Simulation summary

| crystal | theory | remark | binding energy (at its deepest site, against the free atom, positive if bound) [eV] | energy relative to the free atom (at the transition state for passing through) [eV] | energy relative to an adatom on the pristine sheet (at its deepest site) [eV] | energy relative to an adatom on the pristine sheet (at the transition state for passing through) [eV] |
|---|---|---|---|---|---|---|
| Ni adatom on freestanding h-BN monolayer with a B vacancy, biaxially stretched by 4% | HSE06+rVV10 on r²SCAN+rVV10 geometries | the same calculation in r2SCAN+rVV10 missed its lab check | 7.60 | -7.44 | -7.15 | -6.99 |